Calculated properties

monoclinic hafnium oxide (#14), complex formed by S incorporated on the O sublattice and Ta incorporated on the Hf sublattice, defect charge 0, S = 1/2, O position (3 × Hf, d_avg = 2.08 Å), ~C1 point symmetry
functional: r2SCAN on HSE06 geometries
sum of Hf atomic spin populations: 0.10 electrons
sum of O atomic spin populations: 0.24 electrons
sum of S atomic spin populations: 0.03 electrons
sum of Ta atomic spin populations: 0.63 electrons

amorphous SiO2 with 4.1 OH per nm², reaction O-Si(OMe)3* + H2O → O-Si(OH)(OMe)2* + MeOH (co-reactant's ligand exchange; following O-H* + Si(OMe)4 → O-Si(OMe)3* + MeOH; the grafted Si is bonded to one O of the surface), 1.45 nm² cell
functional: transition-state theory on HSE06-D3(BJ)//r2SCAN+rVV10
remark: r2SCAN+rVV10 missed its lab check on barriers; a higher saddle may lie on the way; one patch of a glass that a learned potential made
log10[k(300 °C)/s⁻¹], starting from the adsorbed state: 2.1
log10[k(400 °C)/s⁻¹], starting from the adsorbed state: 3.3